First-principles data

Calculations on Hf4SiC2S in P-6m2, No. 187 with r²SCAN yield a N(EF) including spin-orbit coupling of 0.37 per eV per atom and a cohesive energy with SOC of 7.02 eV atom⁻¹. With r²SCAN, we obtain for Sc4In3 in R-3, No. 148 a modulus of elasticity in shear of 31.3 GPa, a modulus of elasticity of 81.8 GPa, a Poisson's ratio ν of 0.31, a theoretical density of 5.48 g/cc, a bulk modulus of 70.8 GPa and an A^U of 3.0.